Ni3AuCu2Sb2 [Amm2] by r2SCAN => formation enthalpy 0.05 eV atom⁻¹
Mg2AlBiO6 [R3] by SCAN+rVV10 => formation enthalpy -2.41 eV atom⁻¹
Li2InBS4 [Aem2] by SCAN+rVV10 (remark: doubtful: it includes the strain energy of another functional's geometry) => formation enthalpy -1.02 eV atom⁻¹
FeVAs2O8F2 [P-1] by PBEsol => formation enthalpy -1.57 eV atom⁻¹
Cu2HPS4 [P1] by SevenNet-0 (machine-learned potential) => formation enthalpy -0.23 eV atom⁻¹
CrCo3 [I4/mmm] by PBEsol (remark: doubtful) => formation enthalpy 0.02 eV atom⁻¹
Co2PtAl4 [Imm2] by PBEsol => formation enthalpy -0.41 eV atom⁻¹
C14H12F4I2N2 [P21/c] by r2SCAN+D3(BJ) => formation enthalpy -0.31 eV atom⁻¹
Ca2ScPd4Ge3 [P-4m2] by SCAN (remark: doubtful: it includes the strain energy of another functional's geometry) => formation enthalpy -0.88 eV atom⁻¹
SnZrSe2Te2 [C2/m] by r2SCAN+D3(BJ) (remark: doubtful: it relaxed to a cell whose proportions differ from the given one's by over 8%) => formation enthalpy -0.76 eV atom⁻¹
Sc4Sb2AsP [P-3m1] by LDA (remark: doubtful: it includes the strain energy of another functional's geometry) => formation enthalpy -1.23 eV atom⁻¹
delafossite PtCoO2 by RPA@r2SCAN => formation enthalpy -0.92 eV atom⁻¹
Sr2TiPtO6 [P4/mbm] by MACE-MPA-0 (machine-learned potential) => formation enthalpy -2.47 eV atom⁻¹
PbZrPI [R3m] by r2SCAN => formation enthalpy -0.64 eV atom⁻¹
LuY5Bi6 [C2/m] by PET-OMAD-S (machine-learned potential) => formation enthalpy -0.90 eV atom⁻¹
SnSi4C3Ge2 [Imm2] by PET-OMAD-S (machine-learned potential) (remark: doubtful: it includes the strain energy of another functional's geometry) => formation enthalpy 0.23 eV atom⁻¹
CaMgPb2P4 [Aem2] by r2SCAN => formation enthalpy -0.25 eV atom⁻¹
CuGaSiTe4 [I-4] by HSE06 => formation enthalpy -0.29 eV atom⁻¹
Au2PdIn [I4/mmm] by SevenNet-l3i5 (machine-learned potential) => formation enthalpy -0.29 eV atom⁻¹
CaSnSb2O8 [C2/m] by SCAN (remark: doubtful: it includes the strain energy of another functional's geometry) => formation enthalpy -1.97 eV atom⁻¹
ScTi3Bi2P2 [P-3m1], P3m1 configuration, 2% heteroatomic pairs by LDA (remark: doubtful: it includes the strain energy of another functional's geometry) => formation enthalpy -0.95 eV atom⁻¹
HfMgTi2As2 [I4mm] by PBEsol => formation enthalpy -0.70 eV atom⁻¹
Fe7Ni3 [C2/m] by SevenNet-l3i5 (machine-learned potential) => formation enthalpy -0.04 eV atom⁻¹
Ba4La4Sb3As [Amm2] by HSE06 (remark: doubtful: it includes the strain energy of another functional's geometry) => formation enthalpy -1.02 eV atom⁻¹